1. monoclinic HfO$_{2}$, boron interstitial defect, charge -2, spin 1/2, about C1 symmetry, nucleus: O with 1 B at 1.48 Å and 3 Hf at 2.08 to 2.24 Å, 1.48 Å from the atom with the most spin: r2SCAN on HSE06 geometries (remark: this charge is never the stable one) ¹⁷O quadrupolar coupling constant C$_{Q}$ -1.94 MHz, net unpaired spin inside the atomic Voronoi polyhedron 0.086 electrons
2. low quartz (SiO$_{2}$), zirconium substituting for silicon adjacent to a hydrogen interstitial defect, charge 0, spin 1/2, about C1 symmetry, nucleus: O with 2 Si at 1.61 to 1.62 Å, 3.36 Å from the atom with the most spin: r2SCAN on HSE06 geometries (remark: this charge is never the stable one) ¹⁷O quadrupolar coupling constant C$_{Q}$ -5.16 MHz, net unpaired spin inside the atomic Voronoi polyhedron 0.035 electrons
3. HfZrO$_{4}$ (Pc, no. 7), iron substituting for hafnium, polar orthorhombic phase, Hf and Zr in alternate (001) planes, charge +2, spin 2, about C1 symmetry, nucleus: O with 1 Fe at 1.79 Å, 1 Zr at 2.53 Å and 1 Hf at 2.78 Å, 1.79 Å from the atom with the most spin: DD-PBE0 on HSE06 geometries (remark: a lower, rearranged state exists; the ground state is unsure; the sign means little, as η is near 1) ¹⁷O quadrupolar coupling constant C$_{Q}$ 7.48 MHz
4. α-Al$_{2}$O$_{3}$ (R$\bar{3}$c, no. 167), carbon substituting for aluminum, charge +3, spin 1, about C1 symmetry, nucleus: O with 4 Al at 1.87 to 2.06 Å, 2.44 Å from the atom with the most spin: DD-PBE0 on HSE06 geometries (remark: the sign means little, as η is near 1) ¹⁷O quadrupolar coupling constant C$_{Q}$ -0.89 MHz